Simulation summary

1. a single Ag adatom on Si(111), with one F on each top Si atom: rev-vdW-DF2 (remark: the same calculation in r2SCAN+rVV10 missed its lab check on barriers; an idealized termination) hopping barrier along the easiest diffusion direction 0.102 eV